DFT results

We ran HSE06 hybrid DFT on Si on Zr's site next to Si on Zr's site in monoclinic ZrO2 in P21/c (charge +1, spin 1/2, about C1 symmetry, nucleus: Zr with 7 O at 2.05 to 2.26 Å, 2.21 Å from the atom with the most spin) (remark: the isotropic part lacks core polarization) and found that its Zr-91 spin-dipolar hyperfine constant A_dip (A∥ = A_iso + 2A_dip) is 0.71 MHz. When a Cl_O-Zr_Al pair in alpha-aluminum oxide in R-3c (charge 0, spin 1, about C1 symmetry, nucleus: Zr with 5 O at 2.11 to 2.31 Å and 1 Cl at 2.35 Å, part of the defect and with the most spin) is calculated with HSE06 hybrid DFT (remark: hardly checked against measurements for such a metal; the ground state is unsure; the orbital term is left out, and may be large; the isotropic part lacks core polarization), the Zr-91 spin-dipolar hyperfine constant A_dip (A∥ = A_iso + 2A_dip) is -10.5 MHz. We ran HSE06 hybrid DFT on Mg on Hf's site next to Zr on Hf's site in monoclinic HfO2 in P21/c (charge -1, spin 1/2, about C1 symmetry, nucleus: Zr with 7 O at 1.97 to 2.32 Å, part of the defect, 4.33 Å from the atom with the most spin) (remark: this charge is never the stable one; the isotropic part lacks core polarization) and found that its Zr-91 spin-dipolar hyperfine constant A_dip (A∥ = A_iso + 2A_dip) is -0.15 MHz. When a Sc_Hf-Vac_O pair in ordered Hf0.5Zr0.5O2 in Pc (polar orthorhombic phase, Hf and Zr in alternate (001) planes, charge +2, spin 1/2, on the O site with 2 Hf and 1 Zr at a mean 2.11 Å, about C1 symmetry, nucleus: Zr with 7 O at 2.09 to 2.22 Å, 2.17 Å from the atom with the most spin) is calculated with PBEsol on HSE06 geometries (remark: the isotropic part lacks core polarization), the Zr-91 spin-dipolar hyperfine constant A_dip (A∥ = A_iso + 2A_dip) is 0.36 MHz.